First-principles data

crystal & system & functional & remark & transition-state energy relative to the gas-phase reactant [eV] \\
\hline
decomposition of surface-bound RuO$_{4}$ to surface-bound RuO$_{3}$ and O on Ru(0001) with 5.9 coadsorbed NH per nm² & periodic surface cell of 1.02 square nanometres & rev-vdW-DF2 & this method missed its lab check on clean surfaces' barriers & -4.03 \\
dissociation of adsorbed Si$_{2}$H$_{6}$ into adsorbed SiH$_{3}$SiH$_{2}$ and H on O-precovered Mo(110) (8.0 O atoms per nm²) & periodic surface cell of 1.12 square nanometres & optB88-vdW//rev-vdW-DF2 & the same calculation in rev-vdW-DF2 missed its lab check on clean surfaces' barriers; the layer rearranges into a higher form than its reference, and a lower one may exist & -1.85 \\